Simulation summary

Task: estimate the r²SCAN result for the (100) face of tetragonal Li3UO4 (space group I4/mmm, No. 139) (film 8.9 angstroms in thickness).
Answer: net magnetic moment μ 0.1 Bohr magnetons per atom